Within r2SCAN meta-GGA, Pt₅InSi(113) surface in P4/mmm is found to have an E_surf of 1.73 J/m2.
The (010) surface of TiGe2O6 in Pbcn was studied in r2SCAN meta-GGA, where its E_surf equals 1.28 J/m2.
Ca₂TaO₄(010) surface in Pbca was studied in r2SCAN meta-GGA, where its E_surf equals 0.57 J/m2.
LaNi₂Ru₃(112̄2) surface in P6/mmm was studied in r2SCAN meta-GGA, where its E_surf equals 2.10 J/m2.